Calculated properties

Bi2OI4 [P-1], (001) surface by r2SCAN+rVV10 (remark: perhaps lowered by a distortion) => surface energy 0.20 J/m²